Computed values

Within HISS, a Pd-on-Mo substitution (Pd_Mo) in Cr3Si-type Mo3Al (1/24 substitution) is found to have a density of states within about 0.4 eV of the Fermi energy of 0.409 states/eV per atom.
A Mn-on-Fe substitution (Mn_Fe) in iron thallium sulfide Fe2TlS2 (I4/mmm) (1/10 substitution) was studied in HSE06 hybrid DFT, where its density of states within about 0.4 eV of the Fermi energy equals 0.215 states/eV per atom.
Within optB88-vdW, a neutral Sn-on-Ru antisite in Ru3Sn2S2 (R-3m) (28-atom cell) is found to have a density of states within about 0.4 eV of the Fermi energy of 0.648 states/eV per atom.
Sb10Se3 (R-3m) was studied in HSE06+D3(BJ), where its density of states within about 0.4 eV of the Fermi energy equals 0.105 states/eV per atom.